| Formula | Case | Theory | Remark | E_bind (E_F at Si VBM, relative to interstitial H at 5.5 Å depth in Si, positive = bound) [eV] | Energy released on capture of an interstitial H atom from 5.5 Å inside the Si with the Fermi level midway between the VBM and CBM of Si [eV] | Binding energy with respect to the hydrogen interstitial 5.5 Å deep in the silicon (positive when bound) for a Fermi level at the silicon conduction band edge [eV] |
|---|---|---|---|---|---|---|
| Si(001)/Si4O5N2 system | Si dangling bond (backed by three Si, a model of the Pb1 centre) with added H near the interface, 1.1 Å into the Si from interface 2 | DFT (r2SCAN) | one site in one model; a lower structure may be missing; the same calculation in HSE06 missed its lab check | 1.92 | 2.30 | 2.37 |